Simulation summary

formula & symmetry & case & method & remark & highest zone-center phonon frequency [cm⁻¹] \\
\hline
orthorhombic Co$_{2}$FeMnSi$_{2}$ & Pmc2$_{1}$ & - & MACE-MPA-0 (machine-learned potential) & without LO-TO splitting & 383 \\
monoclinic C$_{6}$H$_{9}$BrN$_{2}$Se$_{2}$ & C2/c & - & MACE-MPA-0+D3(BJ) (machine-learned potential) & without LO-TO splitting & 3086 \\
Fe4CoGa5 & P4/mmm & - & PET-OMat-S (machine-learned potential) & without LO-TO splitting & 256 \\
La2ZnSi & P4/mmm & - & SevenNet-0 (machine-learned potential) & without LO-TO splitting & 163 \\
trigonal Cd$_{6}$S$_{2}$SeTe$_{3}$ & P3m1 & - & PET-OMat-S (machine-learned potential) & without LO-TO splitting & 264 \\
monoclinic C$_{6}$H$_{15}$N$_{3}$O$_{7}$ & P2$_{1}$ & at p = 3 GPa & HSE06+D3(BJ) & without LO-TO splitting & 3506 \\
tetragonal Ga$_{5}$MgNi & P4/mmm & - & SevenNet-0 (machine-learned potential) & without LO-TO splitting & 227 \\
AlAu5P & P4/mmm & - & PBEsol & without LO-TO splitting & 230 \\
orthorhombic NiOPSi & Pmc2$_{1}$ & - & PET-OMat-S (machine-learned potential) & doubtful: it relaxed to a cell whose proportions differ from the given one's by over 8%; without LO-TO splitting & 995 \\
YAg2Si2 & I4/mmm & - & PET-OMAD-S (machine-learned potential) & without LO-TO splitting & 497 \\
trigonal ordered Zn$_{0.5}$Hg$_{0.5}$S$_{0.5}$Se$_{0.5}$ & P3m1 & -3% biaxial strain parallel to (10$\bar{1}$0) & Stillinger-Weber (force field) & without LO-TO splitting & 421 \\
trigonal C$_{8}$MoSi$_{7}$ & P3m1 & - & PET-OMat-S (machine-learned potential) & without LO-TO splitting & 897 \\
rhombohedral Re$_{3}$S$_{4}$SnTe$_{4}$ & R3m & - & MACE-MPA-0 (machine-learned potential) & without LO-TO splitting & 365 \\
tetragonal Co$_{4}$InPd$_{5}$ & P4/mmm & - & PBEsol & without LO-TO splitting & 236 \\
LiAgAl2Se4 & I-4 & - & PBEsol & without LO-TO splitting & 363 \\
β-USi2 & P6/mmm & +3% biaxial strain in the (10-10) plane & PET-OMat-S (machine-learned potential) & without LO-TO splitting & 459 \\
C2N2S3 & Pnma & - & rVV10 & without LO-TO splitting & 2117 \\
L21 MnNi$_{2}$Sb & - & - & PBEsol & without LO-TO splitting & 204 \\
monoclinic CuFe$_{2}$Ni$_{2}$Pt$_{2}$ & C2/m & - & PET-OMat-S (machine-learned potential) & without LO-TO splitting & 246 \\
monoclinic C$_{10}$F$_{4}$N$_{4}$S$_{4}$ & P2$_{1}$/c & lattice parameters set to C$_{10}$H$_{4}$N$_{4}$S$_{4}$ values & r²SCAN+D3(BJ) & without LO-TO splitting & 1614 \\
tetragonal BCFeZr & P4/nmm & - & MACE-MPA-0 (machine-learned potential) & not the ground state; without LO-TO splitting & 913 \\
Zn2SiO4 & I4/mmm & - & PBEsol & without LO-TO splitting & 862 \\
orthorhombic Cs$_{3}$NbO$_{2}$S$_{2}$ & Imm2 & - & PET-MAD-S 1.6 (machine-learned potential) & doubtful: it relaxed to a cell whose proportions differ from the given one's by over 8%; without LO-TO splitting & 837 \\
La2PdZnO6 & R-3 & - & MACE-MPA-0 (machine-learned potential) & without LO-TO splitting & 548 \\
trigonal Fe$_{6}$Ni$_{2}$Pt & P$\bar{3}$m1 & - & PET-OMat-S (machine-learned potential) & without LO-TO splitting & 295 \\
tetragonal ordered TaW$_{0.2}$Mo$_{0.8}$ & P4/mmm & - & EAM (force field) & without LO-TO splitting & 219 \\
LuSbO4 & I41/a & - & MACE-MPA-0 (machine-learned potential) & without LO-TO splitting & 700 \\
monoclinic Ir$_{3}$Nb$_{4}$Pt & P2/m & - & PET-MAD-S 1.6 (machine-learned potential) & without LO-TO splitting & 241 \\
orthorhombic B$_{3}$GaN$_{3}$P & Amm2 & - & GFN1-xTB (tight binding) & doubtful: it relaxed to a cell whose proportions differ from the given one's by over 8%; without LO-TO splitting & 1779 \\
tetragonal Al$_{2}$BiLaO$_{6}$ & P4/mmm & - & SevenNet-0 (machine-learned potential) & without LO-TO splitting & 680 \\
rhombohedral Bi$_{2}$O$_{6}$RuTi & R3 & - & PBEsol & without LO-TO splitting & 651 \\
TiFeSn & P63/mmc & - & PET-OMat-S (machine-learned potential) & without LO-TO splitting & 274 \\